| Formula | Case | Theory | Remark | Piezoelectric constant e33 [C/m²] | Piezoelectric constant e31 [C/m²] | Piezoelectric constant e32 [C/m²] | Piezoelectric constant e15 [C/m²] | Piezoelectric constant e24 [C/m²] |
|---|---|---|---|---|---|---|---|---|
| Pca2₁ ZrO2 with Ca on 3.12% and W on 3.12% of the cation sites | fully relaxed, one Zr30CaWO64 special quasirandom structure (SQS), single-domain, x_1 along the long axis and x_3 along P, with P referenced to fluorite | r2SCAN meta-GGA | not checked against measurements | -1.70 | -2.58 | -2.06 | -0.38 | 0.72 |
| vacancy-compensated Y-doped Pca2₁ ZrO2, Y on 12.5% of cation sites and vacancies on 3.12% of O sites | single-domain (001) epitaxial film at 0% in-plane biaxial strain, single Zr28Y4O62 SQS, 1 ∥ long axis, 3 ∥ polarization defined relative to the fluorite phase | r2SCAN meta-GGA | not checked against measurements; a more distorted form of the stress-free polar phase is lower | -0.84 | -0.58 | -1.18 | -0.03 | 0.76 |